First-principles data

Task: estimate the HSE06 result for Y3AlO6 [Cmc21].
Answer: magnetic moment per atom 0.00 μB per atom

Q: What does r²SCAN give for ErPt5 [P6/mmm] (remark: 4f moments left out)?
A: The magnetic moment per atom is 0.00 μB per atom.

Task: estimate the r²SCAN result for rhombohedral ErLu2Fe9 [R-3m, #166] (remark: 4f moments left out).
Answer: magnetic moment per atom 1.62 μB per atom

Task: estimate the r²SCAN result for Sn7TaW8O32 [P1].
Answer: magnetic moment per atom 0.01 μB per atom

Q: What does r²SCAN give for hexagonal Lu2MoTc3 [P6_3/mmc, #194]?
A: The magnetic moment per atom is 0.00 μB per atom.

Task: estimate the r²SCAN+U+rVV10 result for NiSO4 [Cmcm].
Answer: magnetic moment per atom 0.00 μB per atom

Task: estimate the HSE06+D3 result for CuSbAs2 [I-42d].
Answer: magnetic moment per atom 0.00 μB per atom

Q: What does HSE06 give for monoclinic Zn2Ge2AsP3 [C2, #5]?
A: The magnetic moment per atom is 0.00 μB per atom.

Q: What does r²SCAN+U give for rhombohedral TlSbF6 (thallium hexafluoroantimonate) [R-3m, #166]?
A: The magnetic moment per atom is 0.00 μB per atom.

Task: estimate the HSE06 result for GdVO4 [I41/amd] (remark: the magnetic order is undecided).
Answer: magnetic moment per atom 0.00 μB per atom

Q: What does r²SCAN give for tetragonal Zr3TiCu2 [P4mm, #99]?
A: The magnetic moment per atom is 0.00 μB per atom.

Task: estimate the HSE06 result for hexagonal SrAgP [P6_3/mmc, #194].
Answer: magnetic moment per atom 0.00 μB per atom

Task: estimate the r²SCAN+rVV10 result for orthorhombic Co3Al2B2 [Cmmm, #65].
Answer: magnetic moment per atom 0.32 μB per atom

Q: What does r²SCAN give for orthorhombic VFe2B4 [Immm, #71]?
A: The magnetic moment per atom is 0.00 μB per atom.

Task: estimate the r²SCAN+rVV10 result for monoclinic Cs3Au2Br11 [P2_1/c, #14].
Answer: magnetic moment per atom 0.00 μB per atom

Q: What does r²SCAN+D4 give for triclinic Sc2Te5O13 [P-1, #2]?
A: The magnetic moment per atom is 0.00 μB per atom.